Compound; Case; Method; Remark; Result
InGaZnO4 in the amorphous state; "In atom (with a share of the trapped electrons; neighbours O at 2.19, 2.30, 2.37 and 2.56 Å; nearest metal Zn at 2.87 Å; 2.26 Å from the defect) at an O vacancy holding one H (charge -1; as H on metal; the missing O was bonded to 2 In and 2 Zn; nearest metals Zn at 1.6 Å, Zn at 2.2 Å, In at 2.3 Å, In at 2.6 Å and Zn at 3.1 Å)"; r2SCAN ΔSCF; "not checked against measurements; a learned potential made the glass; it may ionize in a larger cell; metals trap two of the electrons, and in HSE06 such forms are almost never as stable as charge +1; includes a lasting rearrangement of the glass; without the cell's charged background, about 0.2 eV higher per unit of positive charge"; core-level In 3d binding-energy shift (relative to its element's mean in the defect-free film) -0.77 eV
OH-covered amorphous SiO2 (4.1 nm⁻²); "etch step (*O)2SiF2 + HF(g) + H2O(g) → (*O)SiF3 + *OH + H2O(g) (HF breaking the Si-O back bond, with H2O as the proton's relay; once the site has reacted with 1 HF), one Si at the site coordinated before the step to F at 1.57 and 1.57 Å and O at 1.61 and 1.61 Å, 1.45 nm² simulation cell"; transition-state theory on ωB97M-V//r2SCAN+rVV10 with a CCSD(T) cluster correction; "r2SCAN+rVV10 missed its lab check on barriers; one patch of a glass that a learned potential made; one site of one small amorphous model; the surface is metastable, as it has a lower form"; "log10 of the rate constant of crossing the barrier in s⁻¹ (from the adsorbed state, 25 °C) -4.2; log10 of the rate constant of crossing the barrier in s⁻¹ (from the adsorbed state, 250 °C) 2.4; log10 of the rate constant of crossing the barrier in s⁻¹ (from the adsorbed state, 600 °C) 6.0"